Simulation summary

crystal  space group  system  theory  result
W5Nb  P4/mmm  -  PET-MAD-S 1.6 (machine-learned potential)  Hill shear modulus 107.6 GPa; polycrystalline Young's modulus (Hill) 275.9 GPa; elastic modulus C11 364.6 GPa; elastic modulus C12 133.9 GPa; elastic modulus C13 137.8 GPa; elastic modulus C33 347.4 GPa
ZrIr2Pd  P4/mmm  -  PET-OMAD-S (machine-learned potential)  Hill shear modulus 134.1 GPa; polycrystalline Young's modulus (Hill) 339.0 GPa; elastic modulus C11 379.9 GPa; elastic modulus C12 169.2 GPa; elastic modulus C13 171.7 GPa; elastic modulus C33 370.5 GPa
Sr3CdO4  Pm-3m  -  PBEsol+U  Hill shear modulus 59.14 GPa; polycrystalline Young's modulus (Hill) 148.4 GPa; elastic modulus C11 193.7 GPa; elastic modulus C12 54.71 GPa; elastic modulus C44 53.08 GPa
TlInF6  R-3  with the lattice vectors of TlGaF6  DFT-r2SCAN  Hill shear modulus 18.65 GPa; polycrystalline Young's modulus (Hill) 51.32 GPa; elastic modulus C11 93.47 GPa; elastic modulus C12 51.81 GPa; elastic modulus C13 63.13 GPa
Co3PtCu3  R3m  -  SevenNet-l3i5 (machine-learned potential)  Hill shear modulus 68.79 GPa; polycrystalline Young's modulus (Hill) 186.0 GPa; elastic modulus C11 346.5 GPa; elastic modulus C12 180.6 GPa; elastic modulus C13 121.0 GPa; elastic modulus C33 355.1 GPa
Fe6SnSi  R-3m  -  SevenNet-l3i5 (machine-learned potential)  Hill shear modulus 43.36 GPa; polycrystalline Young's modulus (Hill) 119.2 GPa; elastic modulus C11 259.7 GPa; elastic modulus C12 129.4 GPa; elastic modulus C13 96.88 GPa; elastic modulus C33 259.6 GPa
Sc2Ge2O7  C2/m  at 9 GPa  DFT-PBEsol  Hill shear modulus 54.01 GPa; polycrystalline Young's modulus (Hill) 146.0 GPa; polycrystalline Poisson's ratio ν (Hill average) 0.352; polycrystalline P-wave velocity 7.273 km s⁻¹; polycrystalline transverse sound velocity 3.477 km s⁻¹
Ru8Ag  I4/mmm  -  MACE-MPA-0 (machine-learned potential)  Hill shear modulus 133.7 GPa; polycrystalline Young's modulus (Hill) 337.5 GPa; elastic modulus C11 393.6 GPa; elastic modulus C12 137.7 GPa; elastic modulus C13 168.3 GPa; elastic modulus C33 393.0 GPa